PET-OMat-S+D3(BJ) (machine-learned potential) gives a two-dimensional structure of ordered HfS1.5Se0.5 (+0.75% uniaxial strain in its plane, at right angles to a shortest lattice vector) a lowest optical phonon at the zone centre (negative if imaginary) of 48.05 cm⁻¹.
DFT-PBEsol predicts that 4H-gold has a lowest optical phonon at the zone centre (negative if imaginary) of 28.79 cm⁻¹.
MACE-MPA-0 (machine-learned potential) gives RbLi6BiO6 (space group R-3m) a lowest optical phonon at the zone centre (negative if imaginary) of 80.07 cm⁻¹.
DFT-PBEsol predicts that wurtzite cadmium(II) telluride (space group P63mc) (+0.8% biaxial strain in the (0001) plane) has a lowest optical phonon at the zone centre (negative if imaginary) of 27.89 cm⁻¹.
SevenNet-0 (machine-learned potential) gives Ba2PbNb3O9 (space group P4/mmm) a lowest optical phonon at the zone centre (negative if imaginary) of -30.31 cm⁻¹.
DFT-PBEsol predicts that Sn2GeSi (space group R3m) (at 1 GPa) has a lowest optical phonon at the zone centre (negative if imaginary) of 43.72 cm⁻¹.
DFT-PBE predicts that Sc2Si3N4O3 (space group P-421m) has a lowest optical phonon at the zone centre (negative if imaginary) of -110.7 cm⁻¹.
PET-OMat-S (machine-learned potential) gives AsGa2AlN4 (space group P-42m) a lowest optical phonon at the zone centre (negative if imaginary) of 146.1 cm⁻¹.
DFT-PBE gives L12 LaSn3 (space group Pm-3m) (+2.25% uniaxial strain along [001]) a lowest optical phonon at the zone centre (negative if imaginary) of 48.35 cm⁻¹.
EAM (force field) predicts that Ag3Cu3Al2 (space group R-3m) has a lowest optical phonon at the zone centre (negative if imaginary) of 55.32 cm⁻¹.
SevenNet-0 (machine-learned potential) gives LaYCo4P4 (space group C2/m) a lowest optical phonon at the zone centre (negative if imaginary) of 76.55 cm⁻¹.
PET-OMat-S (machine-learned potential) predicts that a sheet of MgY2H8 has a lowest optical phonon at the zone centre (negative if imaginary) of -143.4 cm⁻¹.